When InAl₃S₆ [Cm, no. 8] (+3% biaxial strain in the (001) plane) is calculated with r²SCAN+D4, the static dielectric constant is 6.6.
When AgInC4N4 [P-43m] is calculated with GGA-PBEsol, the static dielectric constant is 3.1.
When cubic perovskite rubidium magnesium chloride (-0.5% biaxial strain in the (110) plane) is calculated with GGA-PBEsol, the static dielectric constant is 9.2.
When Ca₂H₃Br [P3̄m1, no. 164] is calculated with r²SCAN, the static dielectric constant is 13.4.
We ran GGA-PBEsol on scandium(III) sulfide (Sc₂S₃) [R3̄c, no. 167] (+1.6% biaxial strain in the (11-20) plane, other dimensions held) and found that its static dielectric constant is 24.9.
When Zn₃Mg₄O₇ [I4/mmm, no. 139] is calculated with GGA-PBEsol, the static dielectric constant is 14.8.
When MgLiKTe₂ [P3m1, no. 156] is calculated with LDA+U, the static dielectric constant is 7.9.
We ran GGA-PBEsol on SnCa₂Te₃ [Immm, no. 71] (remark: doubtful) and found that its static dielectric constant is 39.5.
When BaSrAuP [F-43m] is calculated with GGA-PBEsol (remark: doubtful), the static dielectric constant is 38.8.
We ran GGA-PBEsol on K2BrCl [P-6m2] and found that its static dielectric constant is 4.2.
We ran r²SCAN on monoclinic TaBiBa₂O₆ and found that its static dielectric constant is 106.6.
We ran r²SCAN on KNa4CuO2Se [P4/mmm] (+3% uniaxial strain along [001], other dimensions held) and found that its static dielectric constant is 8.1.